DFT results

According to DD-RSH-CAM, CsNaI₂O₆ (space group Pm) has a calculated band gap E_g of 6.05 eV. According to r2SCAN+D3(BJ), NbSnSe₄ (space group C2/m) has a calculated band gap E_g of 0.00 eV. According to DFT-PBEsol, InPbTe₂ (space group P4/mmm) has a calculated band gap E_g of 0.00 eV. According to hybrid DFT (HSE06), VCuO2 (space group P63/mmc) (remark: doubtful: the result may owe much to the strain of another method's geometry) has a calculated band gap E_g of 0.00 eV.